Relaxed structures from a DFT study of CH2CC(O)O adsorbed on Ir(100)

They can include metastable forms and reference structures, such as a clean host or a free molecule. Learned potentials proposed many of the starting structures, and made any amorphous part.

A slab (C3H2Ir80O2), relaxed in rev-vdW-DF2 with the first 48 atoms held:
87
Lattice="10.9144 0 0 0 10.9144 0 0 0 25" pbc="T T F"
Ir 0 0 6
Ir 2.729 0 6
Ir 5.457 0 6
Ir 8.186 0 6
Ir 0 2.729 6
Ir 2.729 2.729 6
Ir 5.457 2.729 6
Ir 8.186 2.729 6
Ir 0 5.457 6
Ir 2.729 5.457 6
Ir 5.457 5.457 6
Ir 8.186 5.457 6
Ir 0 8.186 6
Ir 2.729 8.186 6
Ir 5.457 8.186 6
Ir 8.186 8.186 6
Ir 1.364 1.364 7.929
Ir 4.093 1.364 7.929
Ir 6.822 1.364 7.929
Ir 9.55 1.364 7.929
Ir 1.364 4.093 7.929
Ir 4.093 4.093 7.929
Ir 6.822 4.093 7.929
Ir 9.55 4.093 7.929
Ir 1.364 6.822 7.929
Ir 4.093 6.822 7.929
Ir 6.822 6.822 7.929
Ir 9.55 6.822 7.929
Ir 1.364 9.55 7.929
Ir 4.093 9.55 7.929
Ir 6.822 9.55 7.929
Ir 9.55 9.55 7.929
Ir 0 0 9.859
Ir 2.729 0 9.859
Ir 5.457 0 9.859
Ir 8.186 0 9.859
Ir 0 2.729 9.859
Ir 2.729 2.729 9.859
Ir 5.457 2.729 9.859
Ir 8.186 2.729 9.859
Ir 0 5.457 9.859
Ir 2.729 5.457 9.859
Ir 5.457 5.457 9.859
Ir 8.186 5.457 9.859
Ir 0 8.186 9.859
Ir 2.729 8.186 9.859
Ir 5.457 8.186 9.859
Ir 8.186 8.186 9.859
Ir 1.356 1.366 11.805
Ir 4.091 1.362 11.833
Ir 6.817 1.371 11.816
Ir 9.542 1.367 11.815
Ir 1.382 4.088 11.841
Ir 4.091 4.088 11.838
Ir 6.805 4.097 11.831
Ir 9.552 4.085 11.813
Ir 1.376 6.806 11.828
Ir 4.094 6.824 11.826
Ir 6.813 6.809 11.825
Ir 9.552 6.82 11.809
Ir 6.831 9.548 11.797
Ir 9.55 9.547 11.809
Ir 1.361 9.555 11.808
Ir 4.093 9.554 11.809
Ir 8.18 2.724 13.64
Ir 10.897 2.72 13.639
Ir 8.211 5.46 13.635
Ir 10.892 5.459 13.641
Ir 2.725 8.199 13.628
Ir 5.465 8.209 13.628
Ir 8.188 8.189 13.634
Ir 10.912 8.188 13.636
Ir 2.71 10.88 13.637
Ir 5.479 10.896 13.625
Ir 8.186 10.909 13.632
Ir 10.899 10.909 13.633
Ir 5.494 2.712 13.728
Ir 2.657 5.48 13.701
Ir 5.545 5.479 13.696
Ir 2.657 2.713 13.758
O 4.132 5.386 15.246
C 4.146 2.936 15.254
H 3.634 0.851 15.709
C 3.271 1.893 15.709
C 4.136 4.218 16.023
H 2.549 2.115 16.502
O 4.133 4.303 17.221

A slab (C3H2Ir80O2), relaxed in rev-vdW-DF2 with the first 48 atoms held:
87
Lattice="10.9144 0 0 0 10.9144 0 0 0 25" pbc="T T F"
Ir 0 0 6
Ir 2.729 0 6
Ir 5.457 0 6
Ir 8.186 0 6
Ir 0 2.729 6
Ir 2.729 2.729 6
Ir 5.457 2.729 6
Ir 8.186 2.729 6
Ir 0 5.457 6
Ir 2.729 5.457 6
Ir 5.457 5.457 6
Ir 8.186 5.457 6
Ir 0 8.186 6
Ir 2.729 8.186 6
Ir 5.457 8.186 6
Ir 8.186 8.186 6
Ir 1.364 1.364 7.929
Ir 4.093 1.364 7.929
Ir 6.822 1.364 7.929
Ir 9.55 1.364 7.929
Ir 1.364 4.093 7.929
Ir 4.093 4.093 7.929
Ir 6.822 4.093 7.929
Ir 9.55 4.093 7.929
Ir 1.364 6.822 7.929
Ir 4.093 6.822 7.929
Ir 6.822 6.822 7.929
Ir 9.55 6.822 7.929
Ir 1.364 9.55 7.929
Ir 4.093 9.55 7.929
Ir 6.822 9.55 7.929
Ir 9.55 9.55 7.929
Ir 0 0 9.859
Ir 2.729 0 9.859
Ir 5.457 0 9.859
Ir 8.186 0 9.859
Ir 0 2.729 9.859
Ir 2.729 2.729 9.859
Ir 5.457 2.729 9.859
Ir 8.186 2.729 9.859
Ir 0 5.457 9.859
Ir 2.729 5.457 9.859
Ir 5.457 5.457 9.859
Ir 8.186 5.457 9.859
Ir 0 8.186 9.859
Ir 2.729 8.186 9.859
Ir 5.457 8.186 9.859
Ir 8.186 8.186 9.859
Ir 1.366 1.363 11.812
Ir 4.095 1.378 11.832
Ir 6.813 1.375 11.819
Ir 9.553 1.356 11.8
Ir 1.367 4.09 11.823
Ir 4.092 4.096 11.849
Ir 9.549 4.093 11.802
Ir 1.373 6.822 11.809
Ir 4.096 6.809 11.842
Ir 6.807 6.808 11.826
Ir 9.551 6.831 11.8
Ir 6.828 9.55 11.801
Ir 1.365 9.554 11.812
Ir 4.084 9.551 11.81
Ir 9.554 9.552 11.806
Ir 6.797 4.092 11.858
Ir 2.724 0.009 13.64
Ir 10.911 -0.001 13.634
Ir 8.225 2.722 13.629
Ir 10.908 2.721 13.63
Ir 8.215 5.462 13.629
Ir 10.887 5.467 13.617
Ir 2.721 8.202 13.638
Ir 5.461 8.22 13.632
Ir 8.192 8.191 13.633
Ir 10.909 8.194 13.633
Ir 5.462 10.88 13.627
Ir 8.193 10.911 13.632
Ir 5.514 2.629 13.721
Ir 2.705 2.698 13.726
Ir 5.507 5.55 13.736
Ir 2.667 5.526 13.758
C 3.206 4.002 15.212
C 4.672 4.043 15.556
O 5.304 2.921 15.754
C 2.344 4.959 15.836
O 5.266 5.186 15.768
H 1.298 4.703 16.014
H 2.784 5.674 16.54

A slab (C3H2Ir80O2), relaxed in rev-vdW-DF2 with the first 48 atoms held:
87
Lattice="10.9144 0 0 0 10.9144 0 0 0 25" pbc="T T F"
Ir 0 0 6
Ir 2.729 0 6
Ir 5.457 0 6
Ir 8.186 0 6
Ir 0 2.729 6
Ir 2.729 2.729 6
Ir 5.457 2.729 6
Ir 8.186 2.729 6
Ir 0 5.457 6
Ir 2.729 5.457 6
Ir 5.457 5.457 6
Ir 8.186 5.457 6
Ir 0 8.186 6
Ir 2.729 8.186 6
Ir 5.457 8.186 6
Ir 8.186 8.186 6
Ir 1.364 1.364 7.929
Ir 4.093 1.364 7.929
Ir 6.822 1.364 7.929
Ir 9.55 1.364 7.929
Ir 1.364 4.093 7.929
Ir 4.093 4.093 7.929
Ir 6.822 4.093 7.929
Ir 9.55 4.093 7.929
Ir 1.364 6.822 7.929
Ir 4.093 6.822 7.929
Ir 6.822 6.822 7.929
Ir 9.55 6.822 7.929
Ir 1.364 9.55 7.929
Ir 4.093 9.55 7.929
Ir 6.822 9.55 7.929
Ir 9.55 9.55 7.929
Ir 0 0 9.859
Ir 2.729 0 9.859
Ir 5.457 0 9.859
Ir 8.186 0 9.859
Ir 0 2.729 9.859
Ir 2.729 2.729 9.859
Ir 5.457 2.729 9.859
Ir 8.186 2.729 9.859
Ir 0 5.457 9.859
Ir 2.729 5.457 9.859
Ir 5.457 5.457 9.859
Ir 8.186 5.457 9.859
Ir 0 8.186 9.859
Ir 2.729 8.186 9.859
Ir 5.457 8.186 9.859
Ir 8.186 8.186 9.859
Ir 1.363 1.369 11.83
Ir 4.089 1.367 11.839
Ir 6.81 1.353 11.831
Ir 9.552 1.368 11.811
Ir 1.368 4.096 11.815
Ir 4.08 4.09 11.824
Ir 6.822 4.096 11.802
Ir 9.565 4.095 11.815
Ir 1.365 6.824 11.815
Ir 4.083 6.825 11.817
Ir 6.821 6.83 11.81
Ir 9.548 6.821 11.809
Ir 1.364 9.549 11.811
Ir 9.541 9.544 11.802
Ir 4.098 9.565 11.835
Ir 6.803 9.564 11.84
Ir 8.208 -0.001 13.638
Ir 8.186 2.734 13.63
Ir 10.886 2.747 13.647
Ir 5.494 2.782 13.626
Ir 2.725 5.468 13.642
Ir 5.461 5.472 13.634
Ir 8.184 5.458 13.634
Ir 10.911 5.472 13.636
Ir 2.724 8.194 13.639
Ir 5.456 8.163 13.641
Ir 8.188 8.185 13.635
Ir 10.908 8.184 13.634
Ir 10.895 10.891 13.621
Ir 2.689 10.882 13.711
Ir 5.464 10.909 13.718
Ir 2.757 2.777 13.771
C 2.909 1.23 15.283
O 5.213 0.46 15.652
H 0.847 1.862 15.674
C 1.909 2.175 15.693
C 4.139 1.068 16.168
H 2.15 2.869 16.505
O 4.121 1.435 17.326

A slab (C3H2Ir80O2), relaxed in rev-vdW-DF2 with the first 48 atoms held:
87
Lattice="10.9144 0 0 0 10.9144 0 0 0 25" pbc="T T F"
Ir 0 0 6
Ir 2.729 0 6
Ir 5.457 0 6
Ir 8.186 0 6
Ir 0 2.729 6
Ir 2.729 2.729 6
Ir 5.457 2.729 6
Ir 8.186 2.729 6
Ir 0 5.457 6
Ir 2.729 5.457 6
Ir 5.457 5.457 6
Ir 8.186 5.457 6
Ir 0 8.186 6
Ir 2.729 8.186 6
Ir 5.457 8.186 6
Ir 8.186 8.186 6
Ir 1.364 1.364 7.929
Ir 4.093 1.364 7.929
Ir 6.822 1.364 7.929
Ir 9.55 1.364 7.929
Ir 1.364 4.093 7.929
Ir 4.093 4.093 7.929
Ir 6.822 4.093 7.929
Ir 9.55 4.093 7.929
Ir 1.364 6.822 7.929
Ir 4.093 6.822 7.929
Ir 6.822 6.822 7.929
Ir 9.55 6.822 7.929
Ir 1.364 9.55 7.929
Ir 4.093 9.55 7.929
Ir 6.822 9.55 7.929
Ir 9.55 9.55 7.929
Ir 0 0 9.859
Ir 2.729 0 9.859
Ir 5.457 0 9.859
Ir 8.186 0 9.859
Ir 0 2.729 9.859
Ir 2.729 2.729 9.859
Ir 5.457 2.729 9.859
Ir 8.186 2.729 9.859
Ir 0 5.457 9.859
Ir 2.729 5.457 9.859
Ir 5.457 5.457 9.859
Ir 8.186 5.457 9.859
Ir 0 8.186 9.859
Ir 2.729 8.186 9.859
Ir 5.457 8.186 9.859
Ir 8.186 8.186 9.859
Ir 1.363 1.366 11.811
Ir 4.1 1.356 11.798
Ir 6.826 1.36 11.806
Ir 9.565 1.384 11.829
Ir 4.085 4.101 11.821
Ir 6.817 4.087 11.801
Ir 9.547 4.091 11.806
Ir 1.367 6.82 11.839
Ir 4.086 6.815 11.842
Ir 6.822 6.818 11.807
Ir 9.557 6.811 11.821
Ir 1.374 9.536 11.823
Ir 4.088 9.527 11.821
Ir 6.823 9.551 11.802
Ir 9.554 9.554 11.802
Ir 1.37 4.098 11.851
Ir 2.735 0.011 13.631
Ir 2.771 2.674 13.62
Ir 5.468 2.717 13.631
Ir 8.163 2.724 13.632
Ir 5.48 5.448 13.627
Ir 8.164 5.453 13.625
Ir 5.488 8.193 13.629
Ir 8.183 8.19 13.633
Ir 10.888 8.211 13.628
Ir 5.463 10.912 13.63
Ir 8.184 10.911 13.63
Ir 10.91 10.906 13.635
Ir 10.885 2.666 13.705
Ir 10.812 5.503 13.743
Ir 2.72 8.285 13.719
Ir 2.815 5.329 13.831
C 1.341 5.232 15.233
O 2.852 6.916 15.306
H 0.677 3.162 15.471
C 0.314 4.259 15.484
C 1.731 6.425 16.021
H 10.514 4.406 16.301
O 1.343 6.894 17.05
